Simulation summary

According to ωB97X-D3(BJ), the transition state of the gas-phase oxidative addition Ru(cymene) + HBr → RuH(cymene)Br (singlet path; cymene: p-cymene) (remark: spin-contaminated) has a Br···H separation in the bond undergoing cleavage of 1.44 Å, a Br–H Mayer BO (bond being broken) of 0.91, a forming Ru–Br bond length of 2.60 Å, a Mayer bond order (MBO) of the Ru–Br bond being formed of 0.40, a forming Ru–H bond length of 2.62 Å and a Mayer bond order (MBO) of the Ru–H bond being formed of 0.05.